Simulation summary

CHNH₂(ads) → CHNH(ads) + H(ads) on Al-terminated NiAl(100) by harmonic transition-state theory on optB88-vdW//rev-vdW-DF2 (remark: the same calculation in rev-vdW-DF2 missed its lab check on barriers) -> log10 of the forward rate constant in s⁻¹ (200 °C) 6.0, log10 of the forward rate constant in s⁻¹ (300 °C) 7.3, log10 of the forward rate constant in s⁻¹ (400 °C) 8.2, log10 of the backward rate constant in s⁻¹ (300 °C, per site at unit coverages) -3.1
the gas-phase protolysis Co(EtCp)2 + HI → Co(EtCp)I + EtCpH, EtCpH: 1-ethylcyclopentadiene by PBE0-D3(BJ)//ωB97X-D3(BJ) (remark: the same calculation in ωB97M-V missed its lab check on activation energies) -> transition-state enthalpy at 298 K (relative to the separated reactants, doublet path, step 2 of 2) 31.1 kJ/mol
As2Se3 in C2/m, I on Se's site, on the 4i site with 3 As neighbours at a mean 2.58 Å by DD-RSH-CAM (remark: this method missed its lab check) -> highest stable charge 1 e, lowest stable charge -1 e
amorphous In-Ga oxide (In:Ga = 1:5), O atom (bonded to 3 Ga; 3.17 Å from the defect) at an O vacancy with two H 3.9 and 4.1 Å away (charge 0; as two H on metals; the missing O was bonded to 3 Ga; the metals nearest to the vacant site are Ga at 2.1 Å, Ga at 2.1 Å, Ga at 2.8 Å, Ga at 2.9 Å and Ga at 2.9 Å) by LAK on r2SCAN geometries (remark: such values missed their lab check; a learned potential made the glass; includes a lasting rearrangement of the glass) -> quadrupole coupling C_Q of ¹⁷O 5.93 MHz
m-hafnium(IV) oxide, S-Lu pair (S_O–Lu_Hf), charge +3, at a 3-fold site of O, C1 symmetry, local vibrational mode: the highest of 2, mainly a stretch of O-S by RPBE at r2SCAN's lattice (remark: its lab check passed, but had no case like this) -> harmonic wavenumber 864 cm-1
CH₃CH(CH₃)NCHCHNC(CH₃)CH₃ + O → CH₃CH(CH₃)NCHCNC(CH₃)CH₃ + OH reaction with all species adsorbed on Ni(111) by harmonic transition-state theory on r2SCAN+rVV10//rev-vdW-DF2 (remark: the same calculation in rev-vdW-DF2 missed its lab check on barriers) -> log10 of the forward rate constant in s⁻¹ (200 °C, per site at unit coverages) 5.6, log10 of the forward rate constant in s⁻¹ (300 °C, per site at unit coverages) 7.0, log10 of the forward rate constant in s⁻¹ (400 °C, per site at unit coverages) 8.0, log10 of the backward rate constant in s⁻¹ (300 °C, per site at unit coverages) 4.7
amorphous In-Zn oxide (In:Zn = 1:3), O atom (bonded to 2 In and 2 Zn; 2.78 Å from the defect) at an O vacancy holding two H (charge 0; as two H on metals; the missing O was bonded to 1 In and 3 Zn; nearest metals In at 2.0 Å, Zn at 2.1 Å, Zn at 2.1 Å, Zn at 2.3 Å and In at 3.3 Å) by DFT-r2SCAN (remark: such values missed their lab check; a learned potential made the glass) -> quadrupole coupling C_Q of ¹⁷O 2.09 MHz, field-gradient asymmetry η 0.73
H-terminated Si(100)-(2×1) (one H per dimer atom), etch step (*Si)2(*SiH)CF + HF(g) → (*Si)2CHF + *SiHF (HF breaking the C-Si dimer bond; C in place of the reacting Si atom), periodic slab with a lateral area of 1.18 nm² by transition-state theory on HSE06-D3(BJ)//r2SCAN+rVV10 (remark: r2SCAN+rVV10 missed its lab check on barriers) -> log10 of the rate constant of crossing the barrier in s⁻¹ (from the adsorbed state, 25 °C) -17.0, log10 of the rate constant of crossing the barrier in s⁻¹ (from the adsorbed state, 250 °C) -4.1, log10 of the rate constant of crossing the barrier in s⁻¹ (from the adsorbed state, 600 °C) 2.7
Ga vacancy point defect near the junction of GaN(0001) and Al₀.₅Ga₀.₅N lattice-coherent with it in the plane, 3.6 Å deep in GaN from interface 1, the Ga-polar (0001) face of GaN in contact with Al₀.₅Ga₀.₅N, 4-fold N coordinated by DFT-r2SCAN (remark: one site in one model; one charge is only metastable; the defect moves or rebonds away from this site; a broken-symmetry spin state; the same calculation in HSE06 missed its lab check) -> transition level above valence band of GaN (+2/+1) -0.05 eV
Ge(111), with one H on each top Ge atom, etch step (*Ge)SiBr3 + HCl(g) → *GeH + SiBr3Cl(g) (HCl breaking the last Si-Ge back bond), 1.25 nm² cell by RPBE//r2SCAN+rVV10 (remark: r2SCAN+rVV10 missed its lab check on barriers) -> activation barrier (from the adsorbed state) 2.05 eV, transition-state energy (relative to the separated reactants) 2.14 eV, reverse barrier (from the adsorbed products) 2.77 eV, overall barrier (largest rise from any state to a later one, desorption included) 2.14 eV
amorphous indium gallium zinc oxide with an atomic ratio of In:Ga:Zn = 2:1:3, Zn atom (bonded to 5 O at 1.95 to 2.25 Å), quenched structure 4, no defects by DFT-r2SCAN (remark: such values missed their lab check; a learned potential made the glass) -> quadrupole coupling C_Q of ⁶⁷Zn 27.2 MHz, field-gradient asymmetry η 0.27
adsorbate-free Cu (111) facet, C atom (bonded to 2 H and 2 C) of intact adsorbed (3-aminopropyl)triethoxysilane, adsorbate coverage of 0.67 per nm² by r2SCAN ΔSCF on r2SCAN+rVV10 geometries (remark: its lab check passed, but had no case like this) -> core-level C 1s binding energy (from the Fermi level, calibrated to one measured line) 284.93 eV
(Ca, Si)-codoped w-Al₀.₇₅Sc₀.₂₅N with Ca on 2.08% and Si on 2.08% of cation sites, cell and ions relaxed to zero stress, single Al₃₄Sc₁₂SiCaN₄₈ SQS cell by HSE06 on r2SCAN+rVV10 geometries (remark: this method missed its lab check) -> computed band gap (counting any defect levels) 4.71 eV
antipolar orthorhombic Pbca Hf₀.₂₅Zr₀.₇₅O₂ with a calcium cation fraction of 6.25% and a compensating oxygen-vacancy concentration of 3.12% of O sites, cell and ions relaxed to zero stress, single Zr₂₃Hf₇Ca₂O₆₂ SQS cell by HSE06 on r2SCAN+rVV10 geometries (remark: not checked against measurements) -> computed band gap (counting any defect levels) 5.17 eV
4H-SiC in P63mc, Ir on Si's site, 4H polytype, charge -1, spin 1, on the hexagonal site of Si, about Cs symmetry, nucleus: C with 3 Si at 1.84 Å and 1 Ir at 2.08 Å, 2.08 Å from the atom with the most spin by DFT-HSE06 (remark: the ground state is unsure) -> principal ¹³C hyperfine value (smallest in size) 6.65 MHz, principal ¹³C hyperfine value (middle in size) 9.11 MHz, principal ¹³C hyperfine value (largest in size) 23.1 MHz, core-polarization part of the isotropic ¹³C hyperfine coupling -5.97 MHz
the reactant complex of the gas-phase protolysis Al(N(CH3)2)3 + N2H4 → Al(N(CH3)2)2(NH2NH) + HN(CH3)2, singlet by ωB97X-D3(BJ) -> entropy at 298 K and 1 bar relative to the separated reactants -149.9 J/(mol K), total Hirshfeld charge on the first reactant's atoms -0.26 e
tantalum(IV) carbide in Fm3̄m, #225, self-supporting film (orientation (111), thickness 0.64 nm), conduction along [101̄] at 300 K, 5 layers of atoms, each face ending in tantalum by PBEsol + non-self-consistent spin-orbit coupling on rescaled r2SCAN geometries (remark: not checked against measurements) -> ballistic conductance per width (Fermi level shifted by -0.2 eV) 9.03 G₀/nm, ballistic conductance per width (Fermi level shifted by -0.1 eV) 9.42 G₀/nm, ballistic conductance per width (Fermi level shifted by +0.1 eV) 6.07 G₀/nm, ballistic conductance per width (Fermi level shifted by +0.2 eV) 5.75 G₀/nm
In-Ga-O in the amorphous phase (In:Ga at. ratio 1:1), O atom (bonded to 3 In and 1 Ga; 3.84 Å from the defect) at an O vacancy (charge +2; the missing O was bonded to 1 In and 2 Ga; nearest metals Ga at 2.2 Å, Ga at 2.3 Å, In at 2.5 Å, Ga at 2.8 Å and Ga at 3.6 Å) by DFT-r2SCAN (remark: such values missed their lab check; a learned potential made the glass) -> quadrupole coupling C_Q of ¹⁷O 2.00 MHz, field-gradient asymmetry η 0.82
amorphous indium gallium zinc oxide with an atomic ratio of In:Ga:Zn = 5:1:3, Ga atom (with a share of the trapped electrons; neighbours O at 1.88, 1.95 and 1.97 Å; nearest metal In at 2.64 Å; 4.63 Å from the defect) at interstitial H (charge -1; as a hydroxyl; nearest metals Zn at 2.6 Å, Zn at 2.6 Å, In at 2.6 Å, In at 2.6 Å and Ga at 2.7 Å) by LAK on r2SCAN geometries (remark: such values missed their lab check; a learned potential made the glass; metals trap two of the electrons, and in HSE06 such forms are almost never as stable as charge +1; includes a lasting rearrangement of the glass) -> quadrupole coupling C_Q of ⁷¹Ga -22.4 MHz, field-gradient asymmetry η 0.27
interstitial O in amorphous Ga-Zn oxide (Ga:Zn = 2:1), at a site where it rests at charge 0 as a peroxide ion, with O bonded to Ga at 1.95 Å, Zn at 2.03 Å, Ga at 2.03 Å, and O bonded to Ga at 1.99 Å, Zn at 2.22 Å by DD-PBE0 (remark: a learned potential made the glass; not checked against measurements, and a related check on crystals missed; a single hole may be bound too weakly; one site in one model; includes a lasting rearrangement of the glass; a lower form of another sort isn't counted) -> effective correlation energy U -1.34 eV
wurtzite aluminium nitride in P6₃mc, #186, Tc dopant on an Al site (Tc_Al), charge -1, spin 5/2, about C3v symmetry, nucleus: Al with 4 N at 1.84 to 1.91 Å, 3.12 Å from the atom with the most spin, mean of 6 alike by PBEsol on HSE06 geometries (remark: the isotropic part lacks core polarization) -> isotropic ²⁷Al hyperfine coupling a 4.82 MHz, axial ²⁷Al hyperfine coupling b (A∥ = a + 2b) 0.47 MHz
cleavage of CH₃NH* into CH₃N* and H* on Al/Cu-terminated η2-CuAl(001) (setting with b shortest and a longest) by RPBE//rev-vdW-DF2 (remark: not checked against measurements) -> reaction energy (each species adsorbed separately) 0.74 eV
phosphosilicate glass with one P to eight Si (modelled as Si32P4O74), reaction Si-O + H2S → Si-SH + H-O of one molecule with one Si-O bond, at one 1.63 Å bond picked for a low transition state, with the attacked Si bonded to 4 O, and the leaving O to 2 Si at an angle of 127° to the bond, before the molecule comes by r2SCAN+rVV10 (remark: the glass is a bond-switching model) -> Bader charge of the attacked Si 3.27 e, Bader charge of the leaving O -1.62 e
the reaction Ru(cymene)(chd)* → Ru(chd)* + cymene* on Ru(10-15) precovered with 5.9 CO per nm², 1.69 nm² cell, chd: 1,3-cyclohexadiene, cymene: p-cymene by harmonic transition-state theory on r2SCAN+rVV10//rev-vdW-DF2 (remark: the same calculation in rev-vdW-DF2 missed its lab check on clean surfaces' barriers; the barrier may be too high, as the path starts above the reactants' lowest state; any barrier to entering the layer is left out; only an estimate, as no saddle converged; may be too fast, as any rise to the separated fragments isn't counted) -> log10 of the reaction probability per collision from the gas (300 °C, if the layer doesn't block it) 0.0
the aqueous equilibrium [Mn(C3H4N2)(H2O)5]²⁺ + C3H4N2 ⇌ [Mn(C3H4N2)2(H2O)5]²⁺, ligand, in any protonation state: pyrazole by PBE0-D3(BJ)/SMD//B3LYP-D4 with no outer waters (remark: the same calculation in ωB97M-V/SMD missed its lab check; the method's mean absolute error on like measurements is 10.0 log units) -> log10 of the binding constant at 25 °C -3.2
hafnium diboride in P6/mmm, #191, Co diffusion by exchange with a vacancy, occupying the Hf lattice site, associated with a missing Hf atom by RPBE on r2SCAN geometries (remark: the same calculation in r2SCAN missed its lab check; may not be converged with the cell's size; an upper bound) -> activation energy of diffusion at a fixed vacancy concentration 4.47 eV
In-Zn-O in the amorphous phase (In:Zn at. ratio 2:1), In atom (bonded to 6 O; 3.01 Å from the defect) at an O vacancy with one H 3.1 Å away (charge -1; as H on metal; the missing O was bonded to 3 In; the metals nearest to the vacant site are In at 1.5 Å, In at 2.1 Å, In at 2.4 Å, Zn at 2.4 Å and In at 3.6 Å) by LAK on r2SCAN geometries (remark: such values missed their lab check, which had only other elements; a learned potential made the glass; it may ionize in a larger cell; metals trap two of the electrons, and in HSE06 such forms are almost never as stable as charge +1; includes a lasting rearrangement of the glass) -> quadrupole coupling C_Q of ¹¹⁵In 129 MHz
the reaction SiH2I2* → SiHI2* + H* on Co/Si-terminated CoSi(100) precovered with 0.6 iPr-dad per nm², 1.56 nm² cell, iPr-dad: 1,4-diisopropyl-1,4-diazabutadiene by harmonic transition-state theory on rev-vdW-DF2 (remark: this method missed its lab check on clean surfaces' barriers; an adsorbed state may be short-lived; it may split as it lands) -> log10 of the forward rate constant in s⁻¹ (200 °C) 11.1, log10 of the forward rate constant in s⁻¹ (300 °C) 11.5, log10 of the forward rate constant in s⁻¹ (400 °C) 11.8
a shorted capacitor of polar (Pca21) Hf0.5Zr0.5O2 (001) between Ti-ended TiN(111) electrodes, 8 cation planes thick, ordered alloy, rock-salt TiN strained to fit the film, abrupt single-domain model, polarization counted from cubic fluorite, polarized from bottom to top, with one O vacancy between cation planes 2 and 3 from the bottom, on a site that is fourfold in the bulk, one per 79 Å², neutral cell by spin-polarized r2SCAN+rVV10 on geometries relaxed without spin (remark: not checked against measurements; the film became distorted at an interface) -> vacancy formation energy (relative to O2 at 0 K, uncorrected) 6.55 eV
HfO₂:(Al,W) in the polar Pca2₁ phase, on 12.5% and 6.25% of cation sites respectively, cell and ions relaxed to zero stress, single Hf₂₆Al₄W₂O₆₄ SQS cell by DFT-PBEsol (remark: not checked against measurements) -> Hill bulk modulus 148 GPa, Hill shear modulus 80 GPa
gaseous InOI, name: iodooxoindium by binary-encounter-Bethe (BEB) theory on G0W0 levels//ωB97X-D3(BJ) (remark: not checked against measurements) -> total electron-impact ionization cross section at 10 eV 0.0950 Å², total electron-impact ionization cross section at 12 eV 0.900 Å², total electron-impact ionization cross section at 15 eV 2.72 Å², total electron-impact ionization cross section at 20 eV 5.24 Å², total electron-impact ionization cross section at 30 eV 8.27 Å², total electron-impact ionization cross section at 50 eV 10.7 Å²
H₃PO₄-promoted hydrolysis by water of the Si-O bond of a Si(OH)₃-OSi(CH₃)₃ model cluster (silylated oxide or low-k film), aqueous, associative pathway, 3 additional explicit waters, etchant concentration 1 mol/L by PBE0-D3(BJ)/SMD//B3LYP-D4 (remark: this method missed its lab check; the change with temperature is unreliable) -> log10 of the Eyring rate per bond in s⁻¹ (80 °C, 1 mol/L of etchant) -1.1, log10 of the Eyring rate per bond in s⁻¹ (160 °C, 1 mol/L of etchant) -0.6